DFT results

The reaction Zr* + 4 F* + Hhfac(g) → Zr vacancy + ZrF3(hfac)(g) + HF(g) at a top Zr atom (originally bonded to 6 F) on (1̄11) face of β-ZrF₄ (1.80 nm^2 surface supercell) was studied in r²SCAN+rVV10 (remark: this method missed its lab check on which materials etch), where its overall reaction energy, normalized per atom removed equals 2.66 eV. The reaction Zn* + 2 F* + Hacnac(g) → Zn vacancy + ZnF(acnac)(g) + HF(g) (acnac = 4-iminopent-2-en-2-olate) at a top Zn atom (originally bonded to 4 F and 1 O) on fluorinated (101̄0)-oriented wurtzite ZnO, fluorine areal density 11.9×10¹⁴ cm⁻² (1.34 nm^2 surface supercell) was studied in ωB97M-V//r²SCAN+rVV10 (remark: r2SCAN+rVV10 missed its lab check on which materials etch; the surface is metastable, as it has a lower form), where its overall reaction energy, normalized per atom removed equals 2.07 eV. Within HSE06-D3(BJ)//r²SCAN+rVV10, the reaction Ga* + 3 CH3OH(g) → Ga vacancy holding 3 H + Ga(OCH3)3(g) at a top Ga atom (originally bonded to 3 O) on clean β-Ga₂O₃(010) (1.37 nm^2 surface supercell) (remark: r2SCAN+rVV10 missed its lab check on which materials etch; the surface is metastable, as it has a lower form) is found to have an overall reaction energy, normalized per atom removed of -1.86 eV. The reaction Al* + 3 F* + 3 H(Me2amd)(g) → Al vacancy + Al(Me2amd)3(g) + 3 HF(g) (Me2amd = N,N'-dimethylacetamidinate) at a top Al atom (originally bonded to 5 F) on α-AlF3(01-12) at its fivefold site (1.92 nm² cell) was studied in RPBE//r²SCAN+rVV10 (remark: r2SCAN+rVV10 missed its lab check on which materials etch), where its overall reaction energy, normalized per atom removed equals 4.79 eV. Within rev-vdW-DF2//r²SCAN+rVV10, the reaction Zr* + 4 F* + 2 SiBr4(g) → Zr vacancy + ZrF2Br2(g) + 2 SiFBr3(g) at a top Zr atom (originally bonded to 6 F) on β-ZrF4(100) (1.54 nm² cell) (remark: r2SCAN+rVV10 missed its lab check on which materials etch) is found to have an overall reaction energy, normalized per atom removed of 2.06 eV. The reaction Al* + 3 F* + 3 CH3OH(g) → Al vacancy + Al(OCH3)3(g) + 3 HF(g) at a top Al atom (originally bonded to 3 O and 3 F) on fluorine-passivated α-Al₂O₃(0001) with 15.3 fluorine atoms per nm² (1.37 nm^2 surface supercell) was studied in ωB97M-V//r²SCAN+rVV10 (remark: r2SCAN+rVV10 missed its lab check on which materials etch), where its overall reaction energy, normalized per atom removed equals 6.17 eV. Within r²SCAN+rVV10, the etch reaction 1/2 In2O3(s) + 3 H(Me2amd)(g) → In(Me2amd)3(g) + 1.5 H2O(g) (Me2amd = N,N'-dimethylacetamidinate) of bulk In2O3 in Ia-3 is found to have an overall reaction energy, normalized per atom removed of 1.19 eV. The reaction Sn* + 4 F* + Al(CH3)3(g) → Sn vacancy + SnF3(CH3)(g) + AlF(CH3)2(g) at a top Sn atom (originally bonded to 6 F) on SnF₄(001) (1.65 nm^2 surface supercell) was studied in ωB97M-V//r²SCAN+rVV10 (remark: r2SCAN+rVV10 missed its lab check on which materials etch), where its overall reaction energy, normalized per atom removed equals 2.39 eV. The reaction Hf* + 4 F* + H(Me2amd)(g) → Hf vacancy + HfF3(Me2amd)(g) + HF(g) (Me2amd = N,N'-dimethylacetamidinate) at a top Hf atom (originally bonded to 6 F) on HfF₄(100) (1.52 nm^2 surface supercell) was studied in ωB97M-V//r²SCAN+rVV10 (remark: r2SCAN+rVV10 missed its lab check on which materials etch), where its overall reaction energy, normalized per atom removed equals 3.83 eV. The etch reaction GaF3(s) + TMEDA(g) → GaF3(TMEDA)(g) (TMEDA = tetramethylethylenediamine) of GaF₃ in its bulk form in R-3c was studied in ωB97M-V//r²SCAN+rVV10 (remark: only r2SCAN+rVV10 has a lab check's verdict), where its overall reaction energy, normalized per atom removed equals 0.49 eV. Within ωB97M-V//r²SCAN+rVV10, the reaction Hf* + 4 F* + HCl(g) → Hf vacancy + HfF3Cl(g) + HF(g) at a top Hf atom (originally bonded to already come out onto the surface, 6.3 Å from its site, and has 6 F) on fluorinated monoclinic HfO2(-111), with 18.3 F per nm² (in a rebuilt form of the surface, 1.31 nm² cell) (remark: r2SCAN+rVV10 missed its lab check on which materials etch; the surface has many rebuilt forms, and lower ones may exist; the surface is metastable, as it has a lower form) is found to have an overall reaction energy, normalized per atom removed of 3.12 eV. The reaction Zn* + 2 Cl* + 2 HCOOH(g) → Zn vacancy + Zn(HCOO)2(g) + 2 HCl(g) at a top Zn atom (originally bonded to 4 Cl) on (100)-oriented δ-ZnCl₂ surface (1.82 nm^2 surface supercell) was studied in RPBE//r²SCAN+rVV10 (remark: r2SCAN+rVV10 missed its lab check on which materials etch), where its overall reaction energy, normalized per atom removed equals 2.22 eV. Within RPBE//r²SCAN+rVV10, the etch reaction NiCl2(s) + dmpe(g) → NiCl2(dmpe)(g) (dmpe = 1,2-bis(dimethylphosphino)ethane) of NiCl₂ in its bulk form in R-3m (remark: only r2SCAN+rVV10 has a lab check's verdict; another spin state is close in energy) is found to have an overall reaction energy, normalized per atom removed of -1.60 eV. The reaction In* + 3 F* + 3 Ga(NMe2)3(g) → In vacancy + In(NMe2)3(g) + 3 GaF(NMe2)2(g) at a top In atom (originally bonded to 6 F) on InF₃(011̄2) (1.17 nm^2 surface supercell) was studied in rev-vdW-DF2//r²SCAN+rVV10 (remark: r2SCAN+rVV10 missed its lab check on which materials etch), where its overall reaction energy, normalized per atom removed equals 3.84 eV.